Crystal; Space group; Case; Functional; Computed energy gap [eV]; lab value
monoclinic Ga2AlPAs2; C2, No. 5; +0.75% biaxial strain parallel to (001); HSE06@PBE; 1.97; -
ZnTe (zinc telluride); -; -; GW (G0W0@PBE); 1.95; band gap = 2.28 eV (zincblende, 300 K)